Calculated properties

compound, case, functional, remark, "surface excess energy per unit area, averaged over the top and bottom surfaces and referenced to the crystal and free NH3 and H2O at 0 K [J/m^2]", energy with respect to the bulk monoclinic (P21/c) phase and isolated NH3 and H2O molecules at 0 K [meV per cation]
free-standing (011) slab of polar orthorhombic (Pca21) Hf0.5Zr0.5O2 with 8 cation layers, "polar axis c, Hf and Zr in alternate planes, with 1 × (O replaced by NH) on each face per 37 Å² cell", HSE06 on r2SCAN+rVV10 geometries, not checked against measurements; includes the effect of the field from its faces' net charge; it may have no barrier to the lower form; only metastable, 2.067, 670.8